Calculated properties

Sr₃Ga₄O₉ (P1̄, #2) by HSE06+D3 => computed bandgap 4.74 eV
Ag₂HgGeTeS₃ (Cm, #8) by hybrid DFT (HSE06) => computed bandgap 0.77 eV
Cu₂ZnSnTe₃Se (P1, #1) by hybrid DFT (HSE06) => computed bandgap 0.78 eV
Mg₂PbSnP₄ (I4̄, #82) by HSE06 with spin-orbit coupling => computed bandgap 1.47 eV
SnSi₂₉N₄₀ (Pm, #6) by hybrid DFT (HSE06) => computed bandgap 5.42 eV
Al24VB7N32 (P1) by hybrid DFT (HSE06) => computed bandgap 3.15 eV
HgGa₄Sb₄Te (R3m, #160) by r2SCAN+rVV10 => computed bandgap 0.18 eV
Zn₂SiO₄-III by hybrid DFT (HSE06) => computed bandgap 4.74 eV; vs expt.: Zn2SiO4 (willemite, R-3): band gap 5.4 eV
Hf₇MoO₁₆ (Fm3̄m, #225) by r2SCAN0 => computed bandgap 5.17 eV
SrRu2Sb2 (I4/mmm) by DFT (PBEsol) => computed bandgap 0.00 eV
Ca₇HgGe₁₆O₄₀ (P1, #1) by hybrid DFT (HSE06) => computed bandgap 4.21 eV
In₃AsSe₃ (R3m, #160) by hybrid DFT (HSE06) => computed bandgap 1.38 eV
Zn3As2 (P42/nmc) by hybrid DFT (HSE06) => computed bandgap 0.61 eV; vs expt.: Zn3As2 (α): band gap 0.93 eV (298 K)
Cd3BeSe4 (P-43m) by DD-r2SCANH with spin-orbit coupling => computed bandgap 2.40 eV
Cs₃ErTe₃ (C2/m, #12) by hybrid DFT (HSE06) (remark: 4f levels left out) => computed bandgap 2.88 eV
SrZr(BO₃)₂ (R3̄, #148) by hybrid DFT (HSE06) => computed bandgap 6.52 eV
Mg₂RhCu₃ (R3̄m, #166) by optB86b-vdW => computed bandgap 0.00 eV
TiGeTe₄ (Cmc2₁, #36) by hybrid DFT (HSE06) => computed bandgap 0.73 eV
Sr₃CaSn₄O₁₂ (Pm, #6) by hybrid DFT (HSE06) => computed bandgap 3.74 eV
M-LiTa₃O₈ by hybrid DFT (HSE06) => computed bandgap 4.99 eV
Pb₁₅Tm₈GeSb₈O₄₈ (P1, #1) by r2SCANh (remark: 4f levels left out) => computed bandgap 3.74 eV
GaAsSe₃ (Cmc2₁, #36) by rev-vdW-DF2 => computed bandgap 0.42 eV
Sr₃MgZn₇ (Cmcm, #63) by hybrid DFT (HSE06) => computed bandgap 0.00 eV
KC₄ON₃H₂ (P2₁/c, #14) by r2SCAN+rVV10 => computed bandgap 4.13 eV